Calculated properties

## YbNi₂Si₂(100) surface (space group I4/mmm), film thickness 7.8 Å
r2SCAN meta-GGA results
remark: doubtful
average DOS within approximately ±0.2 eV of the Fermi level: 1.689 states/eV per atom

## TaMoSe₄ (space group Pm)
r2SCAN+D3(BJ)-ATM+SOC results
average DOS within approximately ±0.2 eV of the Fermi level: 0.478 states/eV per atom

## Au₅Ag₆Ga, thin film exposing the (001) face, ~12 Å slab cut parallel to the {110} planes of the tetragonal parent structure
HSE06 hybrid DFT results
remark: doubtful
average DOS within approximately ±0.2 eV of the Fermi level: 0.279 states/eV per atom

## TiBi₂(010) surface (space group Fddd), film thickness 10.1 Å
DFT-LDA results
average DOS within approximately ±0.2 eV of the Fermi level: 0.808 states/eV per atom

## SrMg₂Zn₂In₂(112̄0) surface (space group R3̄m), film thickness 6.9 Å
HSE06 hybrid DFT results
remark: doubtful
average DOS within approximately ±0.2 eV of the Fermi level: 0.324 states/eV per atom

## BaCuGe3 (space group I4mm)
HSE12s+SOC results
average DOS within approximately ±0.2 eV of the Fermi level: 0.181 states/eV per atom

## Sc3RuRh2Ga3 (space group P-62m), (10-10) surface, 12.6 Å film
HSE06 hybrid DFT results
average DOS within approximately ±0.2 eV of the Fermi level: 0.425 states/eV per atom

## Ru₂PtNiAl₄(110) surface (space group P4/mmm), film thickness 10.6 Å
rev-vdW-DF2 results
remark: doubtful
average DOS within approximately ±0.2 eV of the Fermi level: 0.473 states/eV per atom

## Sr2Pd2Al (space group Fdd2), (100) surface, 7.7 Å film
r2SCAN+rVV10 results
average DOS within approximately ±0.2 eV of the Fermi level: 0.683 states/eV per atom

## FePt₃Cu₂(010) surface (space group Cmmm), film thickness 5.8 Å
WC results
average DOS within approximately ±0.2 eV of the Fermi level: 0.774 states/eV per atom
spin polarisation near the Fermi level: -34.56 %
maximum site-projected spin moment: 3.173 Bohr magnetons

## K₂AgVCl₆(101̄0) surface (space group P3̄m1), film thickness 11.9 Å
DFT (PBEsol) results
average DOS within approximately ±0.2 eV of the Fermi level: 0.739 states/eV per atom
spin polarisation near the Fermi level: 100 %
maximum site-projected spin moment: 1.794 Bohr magnetons

## Mg₃Ir₂PtIn₃(101̄0) surface (space group P6̄2m), film thickness 19.7 Å
vdW-DF-C09 results
average DOS within approximately ±0.2 eV of the Fermi level: 0.418 states/eV per atom

## Ag2In3 (space group C2/m), (100) surface, 13.5 Å film
r2SCAN+rVV10 results
average DOS within approximately ±0.2 eV of the Fermi level: 0.358 states/eV per atom

## CaIn₃Bi₂(110) surface (space group C2/c), film thickness 11.2 Å
WC results
average DOS within approximately ±0.2 eV of the Fermi level: 0.290 states/eV per atom

## Ir₂Sn₃(110) surface (space group C2/c), film thickness 10.3 Å
BLYP results
average DOS within approximately ±0.2 eV of the Fermi level: 0.480 states/eV per atom

## Au3In5Sn (space group Imm2), (100) surface, 9.2 Å film
r2SCAN+SOC results
remark: doubtful
average DOS within approximately ±0.2 eV of the Fermi level: 0.405 states/eV per atom

## AgIn, thin film exposing the (100) face, ~13 Å thick, indexed on the ordered crystal's axes
DFT (PBEsol) results
average DOS within approximately ±0.2 eV of the Fermi level: 0.354 states/eV per atom

## TiNbSi (space group P-62m), (10-10) surface, 11.7 Å film
r2SCAN meta-GGA results
average DOS within approximately ±0.2 eV of the Fermi level: 0.756 states/eV per atom

## Ti5In4Ga (space group P4/mmm), (101) surface, 11.6 Å film
r2SCAN meta-GGA results
average DOS within approximately ±0.2 eV of the Fermi level: 0.841 states/eV per atom

## Sc₂Pt₂Ga, thin film exposing the (100) face, slab thickness of about 8 Å, indexed in the ordered cell, Ga atoms nearest the surface replaced with Al
optB88-vdW results
average DOS within approximately ±0.2 eV of the Fermi level: 0.786 states/eV per atom

## Y₃Sc₇(010) surface (space group C2/m), film thickness 9.4 Å
DFT-LDA results
average DOS within approximately ±0.2 eV of the Fermi level: 2.477 states/eV per atom

## Sc₃PdNi₂ (space group P4/mmm)
rMS-RPBEl results
average DOS within approximately ±0.2 eV of the Fermi level: 0.598 states/eV per atom

## CaTl₃ (space group Pm3̄m)
r2SCAN meta-GGA results
average DOS within approximately ±0.2 eV of the Fermi level: 0.530 states/eV per atom
mean Fermi velocity ⟨vF⟩: 9.188 10⁵ m/s

## TiCuGeSi(101) surface (space group P4/nmm), film thickness 10.0 Å
r2SCAN+SOC results
average DOS within approximately ±0.2 eV of the Fermi level: 0.582 states/eV per atom